According to r2SCAN+rVV10, Co5NiAl2 (space group I4/mmm) has a calculated band gap of 0.0 eV. At the r2SCAN level, Mg2Ga3AlO8 (space group R3m) ((0001) biaxial strain, ε∥ = -2.25%, ε⊥ = 0) shows a calculated band gap of 4.3 eV. According to DD-RSH-CAM, TiP2O6F2 (space group P-3m1) ((0001) biaxial strain, ε∥ = +1.5%, ε⊥ = 0) has a calculated band gap of 6.5 eV. According to HSE06, SrCaNb2N2O4 (space group I4mm) has a calculated band gap of 3.4 eV. According to vdW-DF-cx, CaPdAl6 (space group P4/mmm) (-1.6% biaxial strain in the (001) plane) has a calculated band gap of 0.0 eV. At the WC level, MgCd3Te4 (space group Amm2) shows a calculated band gap of 1.0 eV. At the HSE06 level, LiTiNO (space group P-6m2) shows a calculated band gap of 1.7 eV. At the revTPSS level, LiGePSe (space group R3m) shows a calculated band gap of 0.2 eV. According to LDA, Ag5Cu (space group Pmmm) has a calculated band gap of 0.0 eV. At the HISS level, HfSn2S5Se (space group P3m1) shows a calculated band gap of 1.6 eV. At the r2SCAN0 level, Zn3Mg3Se5Te (space group P3m1) shows a calculated band gap of 2.5 eV. At the WC level, La3GaC (space group Pm-3m) shows a calculated band gap of 0.0 eV. According to r2SCAN, La3LuAg4O4 (space group I4mm) has a calculated band gap of 0.0 eV. Measurements on GeSb4Te7 (amorphous) find an optical gap of 0.5 eV (film, optical transmission). According to LDA, hexagonal GST147 (+2.4% axial strain along [1-100] at fixed cross-section) has a calculated band gap of 0.0 eV. At the evGW0@r2SCAN level, Au2Cu2TiS4 (space group I-42m) (in the Ag2Cu2TiS4 lattice) shows a calculated band gap of 1.3 eV. Experiment gives TiAl3 (phase not stated) a band gap of 0 eV (metallic, no gap). According to N12-SX, D022 titanium trialuminide has a calculated band gap of 0.0 eV. According to GAM, Pd6FeCoAg4 (space group I4/mmm) (remark: not the ground state) has a calculated band gap of 0.0 eV. According to LDA, Ba2IrZnO6 (space group Fm-3m) (at 12 GPa) (remark: not the ground state) has a calculated band gap of 0.0 eV. According to HSE06, Ba4ZnCd (space group Cmmm) has a calculated band gap of 0.0 eV. At the LDA level, Sr2AuN (space group R-3m) (in the Ca2AuN lattice) shows a calculated band gap of 0.2 eV. At the r2SCAN50+SOC level, Pb4SSe3 (space group R-3m) shows a calculated band gap of 1.8 eV. At the PBEsol level, Na3WO3F3 (space group R3) ([0001] axis strained uniaxially by +2.4%) shows a calculated band gap of 4.5 eV. In the lab, unstrained BaSi2 (phase not stated) shows a band gap of 1.3 eV (indirect, approximate). According to vdW-DF3-opt2, SrSi2-type barium silicide ([001] axis strained uniaxially by +0.5%) has a calculated band gap of 0.0 eV. At the HSE06 level, WRu3 (space group Pmmn) shows a calculated band gap of 0.0 eV. According to HSE06, CuO (space group F-43m) (+2.4% uniaxial strain along [110], other dimensions held) has a calculated band gap of 0.0 eV. According to DD-r2SCANH, NiSnF6 (space group R-3) has a calculated band gap of 8.5 eV. At the AM05 level, Si3Ge7 (space group R3m) (biaxially strained by +1% in the (0001) plane) shows a calculated band gap of 0.2 eV. At the r2SCAN level, BaCa3Zn4Ge4 (space group C2/m) (-2.4% uniaxial strain along [001]) shows a calculated band gap of 0.0 eV. At the HSE06 level, BaLa2InN (space group P4/mmm) shows a calculated band gap of 0.0 eV. At the LDA level, PbAs2O6 (space group P-31m) (in the CdAs2O6 lattice) shows a calculated band gap of 1.7 eV. At the HISS+SOC level, LaNi2PN (space group Cmcm) shows a calculated band gap of 0.0 eV. According to mBJ, Cs2SrZn2SeS3 (space group Cm) has a calculated band gap of 3.8 eV.